Computed values

When triclinic PdSc15O40Se8 (P1, no. 1) is calculated with hybrid DFT (HSE06), the computed band gap is 2.80 eV.
When cubic Pu3Ga5O12 (Ia-3d, no. 230) is calculated with DFT (r2SCAN), the enthalpy of formation is -2.63 eV per atom.
We ran r2SCAN+rVV10 on triclinic Sn6InCd6Ag14GdTe14Se14 (P1, no. 1) and found that its enthalpy of formation is -0.34 eV per atom.
We ran r2SCAN+U on the (011) face of columbite-type nickel(II) niobate (remark: perhaps lowered by a distortion) and found that its surface energy γ is 1.09 J m-2.